Simulation summary

single gas-phase pair of neutral Ca and Mn atoms, energies in the center-of-mass system, collision at zero impact parameter, lowest state found
functional: scalar-relativistic CCSD(T)
remark: not checked against measurements; less sure, as one determinant describes the pair poorly
distance of closest approach (at 1 eV): 2.714 Å
distance of closest approach (at 3 eV): 2.066 Å

single gas-phase pair of neutral V and Bi atoms, energies in the center-of-mass system, collision at zero impact parameter, lowest state found
functional: scalar-relativistic MP2
remark: not checked against measurements; lacks spin-orbit coupling, which matters here; less sure, as one determinant describes the pair poorly
distance of closest approach (at 30 eV): 1.461 Å

an isolated pair of neutral Sc and Cu atoms, lowest electronic state found, head-on collision, by centre-of-mass energy
functional: scalar-relativistic CCSD(T)
remark: not checked against measurements; less sure, as one determinant describes the pair poorly
distance of closest approach (at 10 eV): 1.428 Å
distance of closest approach (at 30 eV): 1.190 Å
distance of closest approach (at 100 eV): 0.932 Å

single gas-phase pair of neutral O and Ga atoms, energies in the center-of-mass system, collision at zero impact parameter, lowest state found
functional: scalar-relativistic CCSD(T)
remark: not checked against measurements
distance of closest approach (at 1000 eV): 0.3938 Å